DFT results

1. Pb4S2SeTe in R-3m, rhombohedral, ordered R-3m structure with 20% unlike-atom pairs: HSE06 computed E_gap 0.83 eV
2. HfIrSi in P-62m: LDA computed E_gap 0.00 eV; vs measured: HfIrSi (C37 (Co2Si type), Pnma): band gap 0 eV (a metal, no gap)
3. WNiO4 in P2/c, monoclinic, AFM ↑↓↑↓: HSE06 computed E_gap 3.82 eV; vs measured: WNiO4 (wolframite, P2/c): band gap 2.97 eV
4. TiSeHBr in R3m, rhombohedral, lattice fixed to that of HfSeHBr: GW (G0W0@HSE06) computed E_gap 2.10 eV